Calculated properties

rev-vdW-DF2 gives the band of the skeletal bend at CH bonded to two C and Ir (mixed with the skeletal bend at Ir bonded to four C and two O; the higher in wavenumber of 2 such; one mode per cell) at the reacting site after the step O-H* + Ir(EtCp)(cod) → O-Ir(cod)* + EtCpH (cod = 1,5-cyclooctadiene) on α-cristobalite SiO2(101) surface with 4.9 single silanol groups per nm² (1.6 nm² supercell) (remark: such values missed their lab check in r2SCAN+rVV10; the product may have lower forms) a harmonic wavenumber of 689 cm-1.